Simulation summary

We ran optB86b-vdW on a vertical heterostructure of one InSe monolayer on one polar α-In$_2$Se$_3$-type Ga$_2$Te$_3$ monolayer (1×1 top layer, 1×1 polar bottom layer strained to fit, its intrinsic dipole pointing to InSe above its fourfold side) (remark: not checked against measurements; rough, as the gap is nearly or fully closed) and found that its ΔE$_C$ (InSe − polar layer) is 0.016 eV and its vacuum-aligned CBM of InSe (vacuum reference below the polar layer) is -5.016 eV.